dissociative attachment process e + SiFI2 → I⁻ + SiFI in the gas phase
functional: r2SCAN-D4//ωB97X-D3(BJ)
remark: not checked against measurements
thermochemical reaction threshold ΔE(0 K): -1.30 eV

gas-phase dissociative electron attachment e⁻ + Zn(tBu) → Zn + tBu⁻
functional: B2GP-PLYP-D3(BJ)//ωB97X-D3(BJ)
remark: not checked against measurements
thermochemical reaction threshold ΔE(0 K): 0.41 eV

gas-phase dissociative electron attachment e⁻ + Ir(hfac) → Ir⁻ + hfac, hfac: hexafluoroacetylacetonato
functional: PBE0-D3(BJ)//ωB97X-D3(BJ)
remark: not checked against measurements
thermochemical reaction threshold ΔE(0 K): 2.03 eV

gas-phase electron-impact dissociative ionization e + AlCl2(NH2) → AlCl2⁺ + NH2 + 2e
functional: CCSD(T)//ωB97X-D3(BJ)
remark: not checked against measurements
thermochemical reaction threshold ΔE(0 K): 12.43 eV